Computed values

Ag3Au3In2 (space group C2) (+2% biaxial strain in the (001) plane) was studied in DFT (r2SCAN) (remark: doubtful), where its density of states within about 0.4 eV of the Fermi energy equals 0.307 states/eV per atom and its energy difference ΔE with respect to the unstrained lattice equals 3.238 meV/atom.

Within DFT (r2SCAN), HfTaSi4C6 (space group Cm, no. 8) is found to have a density of states within about 0.4 eV of the Fermi energy of 0.264 states/eV per atom.

Mn3Pt4Ni (space group Cmmm, no. 65) (+2.4% strain applied along the [100] axis) was studied in DFT (r2SCAN), where its density of states within about 0.4 eV of the Fermi energy equals 0.567 states/eV per atom and its largest atomic spin magnetic moment equals 3.917 μ_B.

ordered Ba0.5Sr0.5Co2P4 (space group P4/mmm, no. 123) was studied in WC, where its density of states within about 0.4 eV of the Fermi energy equals 0.583 states/eV per atom.

TaVAl6 (space group P4/mmm, no. 123) was studied in BEEF-vdW, where its density of states within about 0.4 eV of the Fermi energy equals 0.232 states/eV per atom.

Within DFT-PBEsol, Ag2CuInS4 (space group Aem2, no. 39) is found to have a density of states within about 0.4 eV of the Fermi energy of 0.612 states/eV per atom and a ΔE relative to the I-4 configuration of 5.653 meV/atom.

Within DFT-PBEsol, Cr2MoAg12 (space group I4/m, no. 87) is found to have a density of states within about 0.4 eV of the Fermi energy of 0.576 states/eV per atom, a spin polarisation of the electronic states near the Fermi level of 35.33 % and a largest atomic spin magnetic moment of 3.639 μ_B.

Cu2SnTe3 (space group Cm, no. 8) (Cm site ordering) was studied in hybrid DFT (HSE06), where its density of states within about 0.4 eV of the Fermi energy equals 0.235 states/eV per atom.

Ni8CuRhAl10 (space group I4/mmm, no. 139) (under biaxial strain of +3% in the (001) plane) was studied in DFT-PBEsol, where its density of states within about 0.4 eV of the Fermi energy equals 0.423 states/eV per atom, its energy difference ΔE with respect to the unstrained lattice equals 10.86 meV/atom and its average in-plane normal stress (+ tensile, − compressive) equals 4.946 GPa.

AsO2 (space group Pmna) was studied in rev-vdW-DF2, where its density of states within about 0.4 eV of the Fermi energy equals 0.044 states/eV per atom, its GH equals 22.47 GPa, its Young's modulus (Voigt–Reuss–Hill average) equals 57.58 GPa and its polycrystalline Poisson's ratio ν (Hill average) equals 0.281.

Hf4NiP (space group P4/mcc) was studied in BEEF-vdW, where its density of states within about 0.4 eV of the Fermi energy equals 0.838 states/eV per atom.

Ag12Al5Zn (space group P-62m, no. 189) was studied in hybrid DFT (HSE06), where its density of states within about 0.4 eV of the Fermi energy equals 0.180 states/eV per atom.

Within hybrid DFT (HSE06), Sc3SnO2 (space group P6_3/mmc, no. 194) is found to have a density of states within about 0.4 eV of the Fermi energy of 0.362 states/eV per atom.

Within DFT (r2SCAN), TaNiPt (space group C2/m, no. 12) (at p = 4.5 GPa) (remark: doubtful: the average over energy may be far from the value at the Fermi level itself, and can even change the other way) is found to have a density of states within about 0.4 eV of the Fermi energy of 0.410 states/eV per atom.

Within DFT (r2SCAN), MnCu3Fe6Al6 (space group C2) (+1% biaxial strain in the (010) plane) (remark: doubtful: the cells may be in different spin or electronic states, so their differences needn't come from the stated change) is found to have a density of states within about 0.4 eV of the Fermi energy of 0.751 states/eV per atom, a spin polarisation of the electronic states near the Fermi level of -45.93 % and a largest atomic spin magnetic moment of 3.208 μ_B.

Within DFT-PBEsol, Ga6IrTeSe (space group P-62c, no. 190) (remark: doubtful) is found to have a density of states within about 0.4 eV of the Fermi energy of 0.315 states/eV per atom.